First-principles data

* non-crystalline MoO3 bearing 4.1 surface OH per nm² as a stand-in for the native oxide of Mo metal in comparison with non-crystalline SiO2 bearing 4.1 surface OH per nm², initial uptake of (cyclopentadienyl)tris(dimethylamido)hafnium with no inhibitor, precursor supplied at 10 Pa: transition-state theory on r2SCAN+rVV10 (no better than guessing on published processes) (remark: this method missed its lab check on sticking probabilities; first steps on ideal surfaces, not a film's selectivity; one patch of a glass that a learned potential made; the slab has a lower form; this approach missed its lab check on selectivity; uptake on oxidised Mo may be too high) lg of the uptake rate on surface-oxidised Mo relative to that on SiO2, at 150 °C 0.0, lg of the uptake rate on surface-oxidised Mo relative to that on SiO2, at 250 °C 0.0, lg of the uptake rate on surface-oxidised Mo relative to that on SiO2, at 350 °C 0.0